DFT results

r2SCAN+rVV10 predicts that a freestanding (101)-oriented tetragonal HfO2 (P42/nmc) thin film with a thickness of 5 cation layers (indexed on a 3.6 × 3.6 × 5.2 Å cell, at +1.5% biaxial strain, bare) (remark: this method missed its lab check; it may have no barrier to the lower form; only metastable) has a deviation of the cation interplanar spacing d_1,2 from its bulk value (planes indexed from the surface, averaged over the two film surfaces) of -1.0 % and a deviation of the cation interplanar spacing d_2,3 from its bulk value (planes indexed from the surface, averaged over the two film surfaces) of -0.2 %. r2SCAN+rVV10 gives a freestanding (101)-oriented tetragonal ZrO2 (P42/nmc) thin film with a thickness of 5 cation layers (indexed on a 3.6 × 3.6 × 5.2 Å cell, 2×1 cell, bare) (remark: this method missed its lab check) a deviation of the cation interplanar spacing d_1,2 from its bulk value (planes indexed from the surface, averaged over the two film surfaces) of -1.8 % and a deviation of the cation interplanar spacing d_2,3 from its bulk value (planes indexed from the surface, averaged over the two film surfaces) of -0.3 %. r2SCAN+rVV10 predicts that a freestanding (111)-oriented monoclinic Hf0.5Zr0.5O2 (P21/c) thin film with a thickness of 5 cation layers (Hf and Zr in alternate planes, with 3 HCl taken up on each face per 49 Å² cell) (remark: not checked against measurements; sensitive to the arrangement of H) has an expansion (+) or contraction (−) of the 1–2 cation layer spacing relative to bulk (numbering starts at the face with the higher vacuum level) of 0.5 %, an expansion (+) or contraction (−) of the 2–3 cation layer spacing relative to bulk (numbering starts at the face with the higher vacuum level) of 0.3 %, an expansion (+) or contraction (−) of the 3–4 cation layer spacing relative to bulk (numbering starts at the face with the higher vacuum level) of -0.1 % and an expansion (+) or contraction (−) of the 4–5 cation layer spacing relative to bulk (numbering starts at the face with the higher vacuum level) of -0.1 %. r2SCAN+rVV10 predicts that a freestanding ZnO thin film with (10-10) orientation and 6 cation layers derived from the wurtzite structure (P63mc) (in-plane lattice relaxed, with areas as cut, bare) (remark: this method missed its lab check) has a deviation of the cation interplanar spacing d_1,2 from its bulk value (planes indexed from the surface, averaged over the two film surfaces) of -4.7 %, a deviation of the cation interplanar spacing d_2,3 from its bulk value (planes indexed from the surface, averaged over the two film surfaces) of -1.8 % and a deviation of the cation interplanar spacing d_3,4 from its bulk value (planes indexed from the surface, averaged over the two film surfaces) of -1.4 %.